SrMg3SnN4 (Cm, No. 8) was studied in Boltzmann equation in r²SCAN, where its relative coherence contribution to the lattice thermal conductivity at room temperature (BTE, r2SCAN) equals 3.44 %, its r2SCAN Boltzmann-transport lattice thermal conductivity anisotropy (highest/lowest direction) at room temperature equals 2.45, its smallest principal value of the lattice thermal conductivity tensor at room temperature from the Boltzmann transport equation with r²SCAN equals 3.66 W/m-K, its mean phonon Γ/ω at room temperature (r2SCAN BTE) equals 1.43 % and its κ_l,avg at room temperature (r²SCAN) equals 5.69 W/m-K.